First-principles data

crystal; space group; system; expt.; method; remark; result
Hf2V3Pt; R-3m; -; -; r²SCAN+rVV10+SOC; -; DOS within ~0.4 eV of EF 0.791 states/eV per atom
(110)-oriented PtLa surface; Fm-3m; 4.2-Å-thick slab; -; rev-vdW-DF2; -; electron work function 3.47 eV
TiSi5C6; R3; neutral Si vacancy (site 1 of 3), 48-atom cell, from the pure elements; -; MACE-MPA-0 (machine-learned potential); -; defect formation enthalpy ΔHf 5.69 eV
PtFeO2; -; (11-20) film, about 8 Å thick (on the ordered crystal's own axes); -; DFT-r2SCAN; -; net magnetic moment μ 0.80 μB per atom
(10-11)-oriented PdIr2Y4 surface; R-3m; 8.2-Å-thick slab; -; r²SCAN+D3(BJ)-ATM; -; surface energy σ 1.57 J m-2
GaRu4Nb3; R-3m; neutral Nb vacancy defect (VNb) (14-fold site), 32-atom cell, μi = μi(pure element); -; DFT-PBEsol; -; defect formation enthalpy ΔHf 1.40 eV
SrMgZn3O5; Cm; -; -; MACE-MPA-0 (machine-learned potential); -; average volume per atom 11.9 Å³/atom
BaPbHf2O6; Amm2; Zr substituting for Hf, 1 in 6; -; DFT-r2SCAN; doubtful; ΔE_sub 0.26 eV
GeSi4C2; Cm; neutral interstitial H (H_{i}), 42-atom cell, μi = μi(pure element); -; OFR2; doubtful: it includes the strain energy of another functional's geometry; defect formation enthalpy ΔHf 0.46 eV
Mg5In6Ga; Immm; Cd substituting for Mg (site 3 of 3), 6.67% Cd; -; DFT-HSE06; -; DOS within ~0.4 eV of EF 0.354 states/eV per atom
LuYLa2O6; P21/c; Hf substituting for Lu (HfLu), 1 out of 4; -; r²SCAN+rVV10; -; "calculated largest eigenvalue gap in the neighborhood of the Fermi level 4.568 eV; calculated occupied-unoccupied gap 0.000 eV"
cinnabar-phase cadmium telluride; -; Bi substituting for Cd (BiCd), 1 out of 12; -; DFT-HSE06; -; calculated occupied-unoccupied gap 0.000 eV
(100)-oriented MnRbCs2O4 surface; Imm2; 12.5-Å-thick slab; -; DFT-HSE06; -; "mean nearest-neighbour distance 2.104 Å; slab thickness between the outermost nuclei 11.88 Å; smallest interatomic separation 1.647 Å"
GaCo5C2; Immm; -; -; MACE-MPA-0 (machine-learned potential); not the ground state; "Voigt–Reuss–Hill shear modulus 84.82 GPa; isotropic Young's modulus in the Voigt–Reuss–Hill (VRH) scheme 223.0 GPa; highest Γ-point phonon frequency of the simulation cell 533.9 1/cm; isotropic Poisson ratio (VRH) 0.315; longitudinal sound speed in the polycrystalline material 6.035 km/s; polycrystalline transverse sound velocity 3.138 km/s"
9R-barium ruthenate; R-3m; As substituting for Ru (AsRu) (site 2 of 2), 1 out of 6; -; DFT-r2SCAN; -; "unit-cell edge length a 5.732 Å; lattice parameter c 21.65 Å; average nearest-neighbor distance at the 6-coordinate dopant site 1.858 Å; change in average atomic volume -0.240 %"
AlInAg6; R-3; Mg substituting for In (MgIn), 1 out of 4; -; DFT-PBEsol; doubtful; ΔE_sub -0.37 eV
gallium niobate; I41md; -; -; DFT-HSE06; -; calculated E_gap 3.52 eV
Co2MnTa; Fm-3m; -; -; DFT-PBEsol; -; "C12 179.4 GPa; C44 112.8 GPa; maximum local spin moment 3.272 μB; isotropic Poisson ratio (VRH) 0.324; longitudinal sound speed in the polycrystalline material 5.378 km/s; polycrystalline transverse sound velocity 2.742 km/s"
NaAgGaBO4; I-4; -; -; DFT-PBEsol; -; "ρ 5.246 g/cm^3; mean nearest-neighbour distance 1.745 Å; unit-cell edge length a 4.838 Å; lattice parameter c 7.449 Å; average distance from Ag to its 4 nearest neighbors 2.378 Å; average distance from Na to its 4 nearest neighbors 2.265 Å"
Cd5MgS2Se4; R3; neutral Cd vacancy defect (VCd) (next to 4 Se), 24-atom cell, μi = μi(pure element); -; vdW-DF2; doubtful: it includes the strain energy of another functional's geometry; defect formation enthalpy ΔHf 2.58 eV
Ni6BSi2; P31m; neutral Ni vacancy defect (VNi) (13-fold site), periodic cell with 27 atoms; -; HSE12; -; DOS within ~0.4 eV of EF 0.250 states/eV per atom
Ba2CdSe3; Pnma; Ga substituting for Cd, 1 in 8; -; r²SCAN+rVV10; doubtful; ΔE_sub 0.76 eV
(110)-oriented Al3NiPtRh surface; P4mm; 4.1-Å-thick slab; -; DFT-r2SCAN; -; surface energy σ 1.73 J m-2
YRhPdIn; F-43m; -; -; r²SCAN+D3(BJ)-ATM+SOC; -; "DOS within ~0.2 eV of EF 0.643 states/eV per atom; Fermi-surface average of vF 5.026 10⁵ m/s"
AlZnNO; Pca21; -; -; DFT-HSE06; -; median optical transition energy E_med 10.59 eV
Pt3Co; Pm-3m; -; ordered moment = 1.64 μB (Cu3Au type, for Co, atomically ordered); DFT (LDA); -; "DOS within ~0.4 eV of EF 1.398 states/eV per atom; spin polarisation near the Fermi level -40.40 %; maximum local spin moment 1.774 μB"
BiAu4Pd4; -; film with its surfaces parallel to the (100) planes, about 9 Å thick, orientation given in the ordered crystal's axes, with cadmium in place of the outermost gold; -; EV93; -; DOS within ~0.2 eV of EF 0.532 states/eV per atom
InPtTh; P-62m; -; -; DFT-PBEsol; -; "C33 189.3 GPa; C44 62.30 GPa; isotropic Poisson ratio (VRH) 0.325; longitudinal sound speed in the polycrystalline material 3.852 km/s; polycrystalline transverse sound velocity 1.962 km/s; Debye temperature (elastic) 231.4 K"
Bi2RuCaO8; P2/m; neutral Ca antisite on the Bi site (CaBi), 24-atom cell, μi = μi(pure element); -; DFT-HSE06; doubtful: it includes the strain energy of another functional's geometry; defect formation enthalpy ΔHf -3.69 eV
Sc6BSe5; C2/m; P substituting for Se (PSe) (site 3 of 3), 1 out of 15; -; r²SCAN+rVV10; -; DOS within ~0.4 eV of EF 0.390 states/eV per atom
VTi2O6; C222; Cr substituting for vanadium (Cr_{V}), 1 out of 4; -; DFT-r2SCAN; -; ΔE_sub 1.67 eV
MnZrGe2; P4/nmm; -; -; DFT-PBEsol; -; minimum optical phonon frequency ω_min at the Γ point (imaginary modes negative) 104.1 1/cm